Computed values

crystal, symmetry, theory, E_f [eV per atom], experimental value
orthorhombic Ba2TiO4, #63, r2SCAN, -3.23, "Ba2TiO4 (monoclinic, P21/c): formation enthalpy = -2233.4 kJ/mol, or -3.3068 eV/atom (298 K)"
cubic Sr2GeTcO6, #225, r2SCAN, -2.41, -
RhZn2, Fddd, r2SCAN, -0.38, -
rhombohedral AgAs4O6Br, #160, rev-vdW-DF2, -1.02, -